DFT results

Q: What does rev-vdW-DF2 give for the reaction NH3* + Cl* → NH2* + HCl* on Mo(110) precovered with 5.3 Cl per nm² (1.12 nm² cell) (remark: this method missed its lab check on clean surfaces' barriers; the layer rearranges into a higher form than its reference, and a lower one may exist; a lower minimum lies just before the saddle)?
A: The activation energy E$_{a}$ (reference: reactants adsorbed separately) is 1.57 eV.

Task: estimate the rev-vdW-DF2 result for *CH$_{3}$CHC(O)CHCHCHC + *O → *CH$_{2}$CHC(O)CHCHCHC + *OH on Rh(111) (remark: this method missed its lab check; the barrier may be too low, as DFT didn't follow the whole path).
Answer: activation energy E$_{a}$ (reference: reactants adsorbed separately) 1.21 eV

Task: estimate the optB88-vdW//rev-vdW-DF2 result for the surface step CuH* + H* → Cu* + H$_{2}$* on the Cu(111) surface (remark: the same calculation in rev-vdW-DF2 missed its lab check).
Answer: activation energy E$_{a}$ (reference: reactants adsorbed separately) 0.71 eV

Task: estimate the r2SCAN+rVV10//rev-vdW-DF2 result for *HCOOH + *O → *HCOO + *OH on Ru(10$\bar{1}$1) (remark: the same calculation in rev-vdW-DF2 missed its lab check).
Answer: activation energy E$_{a}$ (reference: reactants adsorbed separately) 0.20 eV

Q: What does optB88-vdW//rev-vdW-DF2 give for the reaction Ir(acac)3* + H* → Ir(acac)2* + Hacac* on Ir(211) (Hacac: acetylacetone (enol), acac: acetylacetonate) (remark: the same calculation in rev-vdW-DF2 missed its lab check; the path may rise further; only an estimate, as no saddle converged)?
A: The activation energy E$_{a}$ (reference: reactants adsorbed separately) is 2.12 eV.

Task: estimate the RPBE//rev-vdW-DF2 result for the reaction TiCpNCl2* + H* → TiCpNCl* + HCl* on N/Ti-terminated TiN(100) (remark: a lower minimum lies just before the saddle; probably too high; only an estimate, as no saddle converged; a reactant or product has no intact minimum).
Answer: activation energy E$_{a}$ (reference: reactants adsorbed separately) 1.86 eV

Task: estimate the RPBE//rev-vdW-DF2 result for the AlH$_{3}$I* + Cu* -> AlH$_{2}$I* + CuH* step on the Al-terminated θ-CuAl$_{2}$(001) slab (remark: the surface itself rearranges).
Answer: activation energy E$_{a}$ (reference: reactants adsorbed separately) 0.19 eV